- Pt$_3$Pd$_2$(110) surface (I4/mmm), 3.9 Å thick film: PBEsol electronic density of states near the Fermi level (within about 0.2 eV) 1.812 states/eV per atom
- boron monoselenide (BSe) (R3m): MACE-MPA-0+D3(BJ) (machine-learned potential) (remark: doubtful: it relaxed to a cell whose proportions differ from the given one's by over 8%) mean atomic volume 18.1 A^3/atom
- SrAgO2 (C2/m), Au substituting for Ag (10-fold site), 1 in 6: DD-RSH-CAM calculated largest eigenvalue gap in the neighborhood of the Fermi level 1.747 eV, calculated gap between the highest occupied and lowest unoccupied levels 1.747 eV
- ZrMoAl6 (P4/mmm), neutral O interstitial, 32-atom cell: vdW-DF3-opt2 electronic density of states near the Fermi level (within about 0.4 eV) 0.396 states/eV per atom
- C$_3$N (Cmmm), S$_\text{N}$, doped with 12.5% sulfur: r2SCAN+D3(BJ) total magnetization of the cell 0.990 μ_B, maximum local spin moment 0.397 μ_B
- willemite-type zinc germanate, Sb$_\text{Ge}$, 1 of 6 replaced: HSE06 (remark: doubtful: it includes the strain energy of another functional's geometry) energy of substitution 3.30 eV
- CaSb$_2$S$_4$ (P1), neutral Ca$_\text{Sb}$ (site 2 of 4), 28-atom host supercell, chemical potentials taken from the elemental phases: r2SCAN (remark: doubtful: it includes the strain energy of another functional's geometry) formation energy E$_f$ -3.66 eV
- Nb$_2$MoNi(110) surface (P4/mmm), 6.8 Å thick film: r2SCAN electronic density of states near the Fermi level (within about 0.2 eV) 0.947 states/eV per atom
- VCr$_3$(001) surface (Cmcm), 8.1 Å thick film: LDA electronic density of states near the Fermi level (within about 0.2 eV) 0.982 states/eV per atom
- MnCo$_5$Ga$_2$(100) surface (I4/mmm), 10.0 Å thick film: HISS calculated bandgap energy 0.00 eV
- MgWPd$_6$ (P4/mmm), neutral v$_\text{Pd}$ (next to 2 Mg, 8 Pd and 2 W), 32-atom host supercell, chemical potentials taken from the elemental phases: r2SCAN+SOC (remark: doubtful: it includes the strain energy of another functional's geometry) formation energy E$_f$ 2.03 eV
- alpha-Cu3V2O8 (P-1), Bi substituting for Cu (4-fold site), 1 in 6: r2SCAN+rVV10 total magnetization of the cell 4 μ_B, maximum local spin moment 0.636 μ_B